Computed values

| crystal | symmetry | case | theory | result |
|---|---|---|---|---|
| Ta2Cu3 intermetallic | No. 139 | nickel-on-copper substitution (Ni_Cu) (next to 8 Cu and 4 Ta), 1 of 15 replaced | r2SCAN | density of states within about 0.4 eV of the Fermi energy 0.758 states/eV per atom |
| Ca4Ga2Al intermetallic | No. 166 | (10-11) surface, 13.1 Å thin film | r2SCAN | surface energy σ 0.87 J/m2 |
| Ti2Pt6CuAg3 | Cm | - | PBEsol+DMFT | largest long-lived d-shell local moment in the paramagnetic state 0.099 Bohr magnetons; largest instantaneous d-shell magnetic moment 1.558 Bohr magnetons; quasiparticle mass renormalisation 1.060 |
| Li2TeF6 | No. 162 | (11-20) surface, 10.1 Å thin film | HSE06 | electron affinity (EA) 2.53 eV |
| Cd4S3Te | Cm | - | r2SCAN+rVV10 | enthalpy of formation -0.72 eV per atom |
| Zr3VS8 | R-3m | sheet, 1 layer | r2SCAN+D3(BJ) | magnetization M 0.08 μB/atom |
| indium gallium phosphide In5GaP6 | No. 3 | arsenic-on-phosphorus substitution (As_P) (next to 1 Ga and 3 In), 1 of 12 replaced | HSE06 | calculated max. energy gap near E_F 1.423 eV; calculated E_gap (HOMO-LUMO) 1.423 eV |
| tin mercury sulfide SnHgS2 | No. 2 | (1 0 0) surface, 11.2 Å thin film | LDA | calculated VBM–CBM gap 0.00 eV |